Computed values

compound & system & method & remark & result \\
\hline
amorphous In-Ga-Zn oxide (In:Ga:Zn = 10:1:1) & O atom (bonded to 3 In and 1 Ga at 1.98 to 2.58 Å), defect-free, quenched sample 3 & HSE06 on r2SCAN geometries & such values missed their lab check; a learned potential made the glass; the sign means little, as η is near 1 & ¹⁷O NMR quadrupolar coupling parameter C_Q 3.39 MHz \\
gaseous SnCl2(NHMe2) & name: dichloro(dimethylamine)tin & binary-encounter-Bethe (BEB) theory on Hartree-Fock orbitals with an ωB97M-V threshold & not checked against measurements & 70 eV total electron ionisation (EI) cross-section 17.9 Å²; 100 eV total electron ionisation (EI) cross-section 17.2 Å²; 200 eV total electron ionisation (EI) cross-section 13.2 Å²; 500 eV total electron ionisation (EI) cross-section 7.59 Å²; 1000 eV total electron ionisation (EI) cross-section 4.56 Å² \\
reaction Ta((CH3)3CNH)(NH2)* → Ta((CH3)3CN)(NH2)* + H* on N-terminated ε-TaN(10-11) & - & optB88-vdW//rev-vdW-DF2 & the same calculation in rev-vdW-DF2 missed its lab check; the barrier may be too low, as DFT didn't follow the whole path & forward activation barrier from the adsorbed reactant 0.64 eV \\
a-In–Ga–Zn–O with cation ratio In:Ga:Zn = 1:3:2 & Ga atom (bonded to 3 O and 1 H; to 4 O without the defect; 1.74 Å from the defect) at an O vacancy holding two H (charge +2; as one H on metal and a hydroxyl; the missing O was bonded to 2 Ga and 1 Zn; nearest metals Ga at 1.9 Å, Ga at 2.0 Å, Zn at 2.9 Å, Ga at 3.3 Å and Ga at 3.3 Å) & r2SCAN & such values missed their lab check; a learned potential made the glass & ⁷¹Ga quadrupole coupling constant (C_Q) 25.2 MHz; EFG tensor asymmetry 0.39 \\
aqueous conversion of [Pb(C6H4N3)(H2O)5]⁺ (roughly pentagonal pyramidal, singlet, ligand bound by 1 ring N) to [Pb(C6H4N3)(H2O)3]⁺ (seesaw, singlet, ligand bound by 1 ring N) & balanced by liquid water; ligand, in any protonation state: benzotriazole & PBE0-D3(BJ)/SMD//B3LYP-D4 with no outer waters & not checked against measurements & change in standard Gibbs free energy at 25 °C -17.2 kJ mol⁻¹ \\
bare bixbyite Y2O3(111) & ligand transfer O* + Hacac → O-H* + acac*, which hands acac to a top Y atom (originally bonded to 5 O), 1.94 nm² cell & transition-state theory on r2SCAN+rVV10 & not checked against measurements; a lower path may exist & lg(k/s⁻¹) at 150 °C, reactant already adsorbed 11.5; lg(k/s⁻¹) at 250 °C, reactant already adsorbed 11.8; lg(k/s⁻¹) at 350 °C, reactant already adsorbed 11.9 \\
the gas-phase dissociation GaCl2I⁺ → GaCl2 + I⁺ & - & ωB97M-V//ωB97X-D3(BJ) & not checked against measurements & E_diss at 0 K 3.34 eV \\
gaseous tris(dimethylamido)indium (In(NMe2)3) & C atom (bonded to 3 H and N; one of 6 alike), gas phase, single molecule & r2SCAN+rVV10 & - & shortest C–H bond length 1.09 Å; maximum bond distance r_max(C–H) 1.10 Å; C-N bond distance 1.45 Å \\